Compound & Symmetry & System & Method & Result & measured \\
\hline
CsCaSb (cesium calcium antimonide) & P6$_{3}$/mmc & - & HSE & calculated E$_{g}$ 1.04 eV & - \\
spinel CoFe2O4 & Fd-3m & - & r2SCAN+rVV10 & largest atom-resolved magnetic moment 3.85 μB; J$_{s}$ 1.08 T; absolute spin polarisation at the Fermi level 8 %; ferromagnetic stabilization energy relative to the lowest competing magnetic order -151 meV per magnetic atom & saturation magnetisation = 0.5 T (inverse spinel, 290 K, saturation flux density) \\
NaAgBiO$_{3}$ (sodium silver bismuth oxide) & Pnn2 & - & DD-r2SCANH with spin-orbit coupling & calculated E$_{g}$ 2.15 eV & - \\
Bi$_{2}$MgSe$_{4}$ (bismuth magnesium selenide) & R$\bar{3}$m & gap: HSE06, wavelength: 589, thickness: 500 & r2SCAN+rVV10 with independent particles and HSE06's gap, where absorption reaches 1 per μm & photon energy at α = 1 × 10⁴ cm⁻¹ 1.77 eV & - \\
Tl$_{2}$MnO$_{3}$ (thallium manganese oxide) & P1 & - & r2SCAN+U & mean atomic volume 18.6 Å^3/atom & - \\
Rb$_{3}$AgTe$_{2}$ (rubidium silver telluride) & Ibam & - & GGA-PBE & mean atomic volume 49.5 Å^3/atom & - \\
BaGe$_{2}$S$_{5}$ & Fd$\bar{3}$m & - & r²SCAN & magnetic moment 0.00 μ_B/atom & - \\
Rb$_{3}$Co$_{2}$O$_{5}$ (rubidium cobalt oxide) & Cmc2$_{1}$ & - & r2SCAN+U & magnetic moment 0.10 μ_B/atom & - \\